First-principles data

At the RPBE at r2SCAN's lattice level, F at an interstitial site paired with H at an interstitial site (Fᵢ–Hᵢ) in quartz (SiO₂) (space group P3₂21) (charge state 0, C1 symmetry) shows a H–O bond length at the defect (72-site supercell, single k-point) of 0.977 Å, a H···O separation between the defect's hydrogen atom and the nearest acceptor it points towards in the 72-site cell with a single k-point of 2.06 Å and a F–Si bond length at the defect (72-site supercell, single k-point) of 1.633 Å. According to HSE06 (partly with r2SCAN force constants) + T-matrix and Boltzmann transport, Si on the P site (Si_P) in GaP (-1 charge state, excluding phonon scattering by free carriers) (remark: the same calculation in r2SCAN missed its lab check on dopants that give free carriers; the defect's scattering is probably a little low) has a defect density threshold for 10% suppression of κph at room temperature of 6.1e+19 cm⁻³. At the PBEsol level, K₄Au₇Ge₂ (space group R-3m) (relaxed using the r2SCAN functional) shows a vF (Fermi-surface average) of 5.59 ×10⁵ m/s. At the LDA level, a bilayer of WSSe (S-W-Se from the bottom) on MoSe2 in AbA BcB stacking (sites lettered from the bottom, anions in capitals, strained to a common lattice) (remark: not checked against measurements) shows a perpendicular distance between facing atomic planes of neighbouring layers of 2.941 Å, an electrostatic potential step Δφ across the slab (vacuum above minus below) of 539.6 mV, an interlayer shear mode (SM) frequency for rigid layers of 20.4 cm⁻¹ and a rigid-layer compressional mode frequency of 29.7 cm⁻¹. At the ωB97M-V//ωB97X-D3(BJ) level, the gas-phase dissociation HfH3 → HfH2 + H (remark: not checked against measurements; spin-contaminated) shows a bond dissociation energy at 0 K of 3.14 eV. At the r2SCAN+rVV10 level, a surface Al atom (bonded to 9 Al, and to Si of the adsorbate; 0.2 Å above the adsorbate-free surface's top heavy atom) beside reacted SiH2Cl2 (split into ClH2Si (on Al) and Cl (on Al)) on bare Al(111) (coverage 0.91 per nm²) (remark: other products may be lower) shows a length of the shortest aluminum–aluminum bond of 2.84 Å, a largest bond length d(Al–Al) of 2.93 Å and a d(Al–Si_ads) of 2.48 Å. At the PBE0-D3(BJ)//ωB97X-D3(BJ) level, the gas-phase dissociative ionization e⁻ + WCl2Br → WClBr⁺ + Cl + 2 e⁻ (remark: not checked against measurements) shows a thermodynamic energy threshold E_thr at 0 K of 12.36 eV. At the PBE0-D3(BJ)//ωB97X-D3(BJ) level, the gas-phase dissociation NiPr2 → NiPr + iPr (parent molecule: diisopropylaminyl radical) (remark: not checked against measurements) shows a bond dissociation energy at 0 K of 2.97 eV.